r2SCAN meta-GGA gives the Frank partial of interstitial type in BAs (space group F-43m) (Burgers vector 1/3⟨111⟩, line along ⟨110⟩, fault plane (111), lowest core structure found, dipole array with cores 17 Å apart) (remark: not checked against measurements; the cell has little or no gap, so it may not be converged) a length of the shortest boron-arsenic bond at the B core of 1.95 Å, a max. B-As bond length, B core of 2.34 Å, a minimum B-B bond length at the B core of 1.65 Å and a longest B–B bond length in the B dislocation core of 1.98 Å.